When strontium tin sulfide (SrSn₃S₄) (Pm, #6) is calculated with r2SCAN+rVV10, the density is 4.77 g/cm^3, the energy above the convex hull of competing phases is 32 meV per atom and the crystal binding energy relative to isolated atoms is 4.07 eV atom⁻¹.

When GdI4 (C2/m) is calculated with r²SCAN, the density is 3.55 g/cm^3, the energy above the convex hull of competing phases is 38 meV per atom and the crystal binding energy relative to isolated atoms is 3.07 eV atom⁻¹.

We ran r2SCAN+U+rVV10 on MnBr₂ (manganese dibromide) (P-3m1, #164) and found that its density is 4.42 g/cm^3 and its energy above the convex hull of competing phases is -279 meV per atom. As measured, it has a density of 4.38 g/cm³ (given as specific gravity).

We ran r²SCAN on zirconium tantalum carbide (ZrTaC₂) (R-3m, #166) and found that its density is 10.26 g/cm^3, its energy above the convex hull of competing phases is -18 meV per atom, its crystal binding energy relative to isolated atoms is 8.12 eV atom⁻¹ and its electronic density of states at the Fermi level N(EF) is 0.27 per eV per atom.

We ran r2SCAN+U on CrP₂O₇ (P2₁/c, #14) and found that its density is 3.08 g/cm^3 and its energy above the convex hull of competing phases is 23 meV per atom.

When manganese gallium germanide (Mn₂GaGe) (I4mm, #107) is calculated with r²SCAN, the density is 6.67 g/cm^3, the energy above the convex hull of competing phases is 88 meV per atom, the crystal binding energy relative to isolated atoms is 3.40 eV atom⁻¹ and the electronic density of states at the Fermi level N(EF) is 0.32 per eV per atom.

When titanium gallium germanide (TiGaGe) (Cmcm, #63) is calculated with r²SCAN, the density is 6.66 g/cm^3, the energy above the convex hull of competing phases is 17 meV per atom, the crystal binding energy relative to isolated atoms is 4.26 eV atom⁻¹ and the electronic density of states at the Fermi level N(EF) is 0.50 per eV per atom.

We ran r2SCAN+rVV10 on InGeO₃ (P-31m, #162) and found that its density is 5.40 g/cm^3, its energy above the convex hull of competing phases is 118 meV per atom and its crystal binding energy relative to isolated atoms is 4.73 eV atom⁻¹.

We ran r²SCAN on rock-salt titanium monocarbide (Fm-3m, #225) and found that its density is 4.91 g/cm^3, its energy above the convex hull of competing phases is -48 meV per atom, its crystal binding energy relative to isolated atoms is 7.13 eV atom⁻¹ and its electronic density of states at the Fermi level N(EF) is 0.12 per eV per atom. As measured, TiC (Fm-3m) has a density of 4.93 g/cm³ (face-centred cubic, 298 K) and a cohesive energy of 7.3 eV per atom (rock salt).

We ran r2SCAN+rVV10 on yttrium bismuth sulfide (Y₃BiS₆) (P2₁/m, #11) and found that its density is 4.68 g/cm^3, its energy above the convex hull of competing phases is 21 meV per atom and its crystal binding energy relative to isolated atoms is 5.32 eV atom⁻¹.

When MgZn4O5 (P3m1) is calculated with r²SCAN, the density is 5.13 g/cm^3, the energy above the convex hull of competing phases is 22 meV per atom and the crystal binding energy relative to isolated atoms is 4.04 eV atom⁻¹.

We ran r²SCAN on strontium zinc oxide (Sr₂Zn₃O₅) (Immm, #71) and found that its density is 5.80 g/cm^3, its energy above the convex hull of competing phases is 82 meV per atom and its crystal binding energy relative to isolated atoms is 4.32 eV atom⁻¹.